Calculated properties

[DFT-r2SCAN] LaPd2Zn (R-3m): B0 = 88 GPa
[r²SCAN+U] SrCrO(AsO4) (C2/c): ΔEf = -2.3 eV per atom
[DFT-r2SCAN] tetragonal TaFeNi14 (P4/mmm): net magnetization = 0.72 T, spin polarisation at the Fermi level = -73 %
[DFT-r2SCAN] tetragonal TiPd5In2 (I4/mmm): per-atom electron population of the occupied Ti(3d) states = 2.6, centroid of the occupied Ti 3d PDOS (EF = 0) = -2.53 eV, per-atom electron population of the occupied Pd(4d) states = 9.3, centroid of the occupied Pd 4d PDOS (EF = 0) = -3.36 eV, per-atom electron population of the occupied In(5s) states = 1.0, centroid of the occupied In 5s PDOS (EF = 0) = -6.75 eV
[r²SCAN+rVV10] monoclinic Y4SiTe2Se (P2/m): per-atom electron population of the occupied Y(4d) states = 2.1, centroid of the occupied Y 4d PDOS (EF = 0) = -3.20 eV, per-atom electron population of the occupied Si(3p) states = 3.3, centroid of the occupied Si 3p PDOS (EF = 0) = -2.09 eV, per-atom electron population of the occupied Te(5s) states = 1.6, centroid of the occupied Te 5s PDOS (EF = 0) = -12.45 eV
[DFT-r2SCAN] orthorhombic Nb2IrPd2 (Immm): reflectivity at 450 nm = 55 %, reflectivity at 550 nm = 55 %, reflectivity at 633 nm = 58 %, reflectivity at 650 nm = 58 %
[r²SCAN shifted to the HSE06 gap] orthorhombic Na3Gd(CO3)3 (Ama2): n (E ∥ a, λ = 589 nm) = 1.59, refractive index nb at 589 nm = 1.61, nc(589 nm) = 1.55
[r²SCAN+rVV10] C10H10AgBF4N4S (P21212): in-plane electron mass = 4.2 m₀, density-of-states mass of conduction electrons = 11 m₀, conduction band effective density of states Nc at 300 K = 9.4e+20 cm^-3, ΔE to next CB = 0.00 eV, effective hole mass = 13 m₀, mh* (∥ layers) = 11 m₀
[DFT-r2SCAN] EuIn4 (C2/m): unscreened Drude plasma frequency ħω_p = 3.21 eV, minimum unscreened plasma energy over polarizations = 3.06 eV, position of the lowest plasmon resonance = 11.31 eV, plasmonic figure of merit −ε′/ε″ at 633 nm = 0.14, αs (opaque sample) = 35 %, fraction of daylight transmitted by a 10-nm-thick film = 14 %
[DFT-r2SCAN] MgTaB4 (P6/mmm): electronic DOS at the Fermi energy = 0.28 per eV per atom
[DFT-r2SCAN] hexagonal Sc2HfGa6 (P6/mmm): DOS(EF) (with SOC) = 0.29 per eV per atom
[DFT-r2SCAN] tetragonal dysprosium disulfide (P4/nmm): interband ε2 at 3 eV = 1.2, interband ε2 at 5 eV = 8.7
[DFT-r2SCAN] monoclinic AlC4N2H4Br3 (C2/c): r2SCAN gap without SOC = 2.72 eV
[DFT-r2SCAN] monoclinic Pt4Ag5 (Cm): DOS(EF) (with SOC) = 0.62 per eV per atom
[r²SCAN+rVV10] C14H18I2N2P2 (P21): minimum H–I interatomic distance = 3.06 angstrom
[r²SCAN+rVV10] monoclinic BaCuTaS4 (P21/m): centroid of the occupied S 3p PDOS (E_VBM = 0) = -3.02 eV
[DFT-r2SCAN] cubic IrInSb (F-43m): lightness (L*) = 74, a* value = 2, CIELAB b* = 5, CIELAB chroma = 6
[r²SCAN+U] rhombohedral Ba4LaMn3O12 (R-3m): minimum Mn–O interatomic distance = 1.81 angstrom, minimum La–O interatomic distance = 2.33 angstrom, minimum Ba–O interatomic distance = 2.74 angstrom
[DFT-r2SCAN] La2Ru2Zn15 (R-3m): maximum ρλ over the transport axes = 40.5 ×10⁻¹⁶ Ω m²
[r²SCAN+rVV10] orthorhombic Ca5In2As6 (Pbam): average net Bader charge per Ca atom = 1.43 e, average net Bader charge per In atom = 0.58 e, average net Bader charge per As atom = -1.38 e
[DFT-r2SCAN] orthorhombic Ni5Pt7 (Pmm2): average Bader volume of Ni = 10.5 Å^3, average Bader volume of Pt = 16.0 Å^3
[DFT-r2SCAN] Bi2Cu2HfO4S2 (I4/mmm): distance to the convex hull = 50 meV per atom, cohesive energy = 4.81 eV per atom, mass density = 8.89 g/cm3, E_form (SOC) = -1.459 eV per atom
[DFT-r2SCAN] monoclinic Cr3Se2S2 (C2/m): average Bader volume of Cr = 10.6 Å^3, average Bader volume of Se = 26.0 Å^3, average Bader volume of S = 24.1 Å^3
[DFT-r2SCAN] ZnMnN (Cm): ωp = 3.23 eV, root mean square (RMS) electron velocity on the Fermi surface = 3.56 ×10⁵ m/s, product of resistivity and mean free path = 17.8 ×10⁻¹⁶ Ω m², minimum plasma frequency = 2.02 eV, maximum Drude plasma frequency = 3.78 eV, resistivity–mean free path product along the best axis = 13.4 ×10⁻¹⁶ Ω m²
[DFT-r2SCAN] NaBeZnAs2 (C2/m): mh* (∥ b) = 0.10 m₀, hole band mass in a direction inclined at 3° to [001] = 0.42 m₀, mh* (3° from a*) = 4.4 m₀
[r²SCAN+rVV10] monoclinic Mg2In3Bi2 (C2/m): ΔEf = 0.0 eV per atom
[r²SCAN+rVV10] triclinic C15H14N4O5 (P-1): me* = 7.30 m₀
[DFT-HSE06] tetragonal Ag2SnF6 (P42/mnm): calculated energy band gap = 3.2 eV
[r²SCAN+rVV10] monoclinic Cs3P2 (C2/c): per-atom electron population of the occupied Cs(5p) states = 5.9, centroid of the occupied Cs 5p PDOS (EF = 0) = -10.16 eV, per-atom electron population of the occupied P(3p) states = 4.2, centroid of the occupied P 3p PDOS (EF = 0) = -2.20 eV
[r²SCAN+rVV10] orthorhombic Sr2ZnP2 (Cmc21): average Bader volume of Sr = 19.7 Å^3, average Bader volume of Zn = 16.1 Å^3, average Bader volume of P = 34.7 Å^3
[DFT-r2SCAN] monoclinic CoTi2Te4 (C2/m): atomic volume = 24 Å3/atom
[DFT-r2SCAN] monoclinic AgPtF6 (C2/c): elastic constant C44 = 8.8 GPa, elastic constant C55 = 24.6 GPa, elastic constant C66 = 12.8 GPa, elastic constant C15 = -6.4 GPa, elastic constant C25 = 5.3 GPa, elastic constant C35 = 8.8 GPa